## monoclinic NaAgFe2S4 (Pc, monoclinic)
hybrid DFT (HSE06) results
net magnetic moment μ: 0.00 μB per atom

## NiSc3O6 (R-3)
r²SCAN+U results
average volume per atom: 11.2 A^3/atom

## CrMnAlSi3 (Amm2)
DFT (r2SCAN) results
compression modulus: 200 GPa

## monoclinic Li2Mn2GaTe5 (P2_1, monoclinic), (100) surface
DFT (r2SCAN) results
vacuum work function: 5.31 eV

## monoclinic CuAuTa2Se5 (P2_1/m, monoclinic), spin-restricted
r²SCAN+rVV10 results
mass density: 8.78 g/cm^3
energy of cohesion: 4.89 eV/atom
DOS(E_F): 0.315 per eV per atom

## hexagonal ordered Sc0.75Al0.25N (P6_3mc, hexagonal)
DFT (r2SCAN) results
theoretical E_g^dir: 2.08 eV

## rhombohedral W3RhP2 (R-3m, rhombohedral)
r²SCAN+rVV10 results
mass density: 13.23 g/cm^3
decomposition energy ΔE_d (compound minus competing phases): 348 meV/atom
energy of cohesion: 6.43 eV/atom
DOS(E_F): 0.47 per eV per atom

## ScW2Re2C4 (P3m1)
DFT (r2SCAN) results
mass density: 13.95 g/cm^3
decomposition energy ΔE_d (compound minus competing phases): 38 meV/atom
energy of cohesion: 7.49 eV/atom
DOS(E_F): 0.26 per eV per atom

## monoclinic LuMgTiH7 (C2/m, monoclinic)
r²SCAN+rVV10 results
average volume per atom: 8.7 A^3/atom

## monoclinic YMo (C2/m, monoclinic)
DFT (r2SCAN) results
E_f: 0.10 eV/atom

## tetragonal ScS2 (P4_2/nmc, tetragonal)
r²SCAN+rVV10 results
average volume per atom: 19.6 A^3/atom

## triclinic In2RuMoSe6 (P-1, triclinic)
r²SCAN+rVV10 results
net magnetic moment μ: 0.00 μB per atom